Calculated properties

B3LYP-D4/C-PCM with 12 explicit outer waters predicts that aqueous [Sn(C2O4)(OH)(H2O)]⁻ (seesaw, singlet, ligand bound by 2 carboxyl O; ligand, in any protonation state: oxalate) has a Sn–O(ligand carboxyl) bond distance (mean) of 2.321 Å, a mean Sn–O(hydroxido) bond length of 2.117 Å, a mean bond length ⟨Sn–Ow⟩ of 2.486 Å, a number of hydrogen bonds donated to outer-sphere water molecules of 1 and a number of HOH···solute hydrogen bonds from the outer waters of 7.